We ran a mean-field microkinetic model on rev-vdW-DF2 (worse than guessing on published processes) on the Ru(dmbd)(CO)3/N2H4 thermal ALD process for Ru on Ru(10-15) (doses: 10 Pa for 2 s then 100 Pa for 10 s, with 5 s purges, dmbd: 2,3-dimethylbutadiene) (remark: this model missed its lab check; every site acts as a step edge in the model; the model has no sink for the precursor's carbon, so any that stays limits growth; self-limited growth, with solid C favoured) and found that its net Ru atom uptake per ALD cycle at 400 °C is 0.28 atoms/nm².